Calculated properties

When B on Al's site next to a vacancy of N in wurtzite AlN (P63mc) (charge +1, atom: B with 3 N at 1.53 Å, part of the defect) is calculated with r²SCAN ΔSCF (remark: such values missed their lab check, which had only other elements), the B 1s BE shift referenced to the boron-on-aluminum defect with charge 0 is 0.53 eV, the B 1s BE shift due to initial-state effects, relative to the B-on-Al defect at q = 0 is 0.47 eV and the final-state contribution to the B 1s core-level shift relative to B on the Al site in charge state 0 is 0.06 eV.

When La₃Ni₂B₂N₃ (I4/mmm, #139) (r2SCAN structure) is calculated with HSE06 + Boltzmann transport with a constant mean free path (remark: the same calculation in r2SCAN missed its lab check; so anisotropic that a polycrystal's value can lie far from the mean), the effective carrier density derived from the magnitude of the averaged Hall coefficient at 295 K is 1.94 ×10²² cm⁻³ and the Hall mobility at 295 K normalized to a 1 nm mean free path is 2.12 cm²/(V s).

We ran r²SCAN + Boltzmann transport with a constant relaxation time on LaBi (Fm-3m) (r2SCAN structure) (remark: this method missed its lab check on Hall coefficients for a constant mean free path; without dispersion, so weakly bound layers or chains may lie too far apart; its Fermi surface is small, so slight doping could change this greatly; the mean Hall coefficient's sign depends on the scattering that is assumed) and found that its weak-field ordinary Hall coefficient at 295 K is -150 ×10⁻¹⁰ m³/C.

We ran r²SCAN+rVV10 on antipolar orthorhombic (Pbca) ZrO2 with Al on 6.25% of the cation sites, Ce on 3.12% of the cation sites and compensating vacancies on 1.56% of the O sites (stress-free, one quasi-random Zr29Al2CeO63 cell) and found that its ECN of Al is 5.4, its mean Al bond length is 1.945 angstrom, its ECN of Zr is 6.7, its mean Zr bond length is 2.143 angstrom, its ECN of Ce is 6.6 and its mean Ce bond length is 2.281 angstrom.